* Cd6SSe3Te2 (space group #156): MACE-MPA-0 (machine-learned potential) elastic constant C44 11.52 GPa, Poisson's ratio (Hill average) 0.343
* InVC2 (space group R3m): PET-OMat-S (machine-learned potential) elastic constant C44 28.56 GPa
* Li2TaNbO6 (space group R3): MACE-MPA-0 (machine-learned potential) elastic constant C44 64.16 GPa, Poisson's ratio (Hill average) 0.235, longitudinal speed of sound in a polycrystal 5.838 km/s, transverse speed of sound in a polycrystal 3.436 km/s, elastic Debye temperature 510.2 K
* Sn2GeSTe2 (space group #156): MACE-MPA-0 (machine-learned potential) elastic constant C44 10.43 GPa, Poisson's ratio (Hill average) 0.313, longitudinal speed of sound in a polycrystal 2.614 km/s, transverse speed of sound in a polycrystal 1.365 km/s, elastic Debye temperature 147.5 K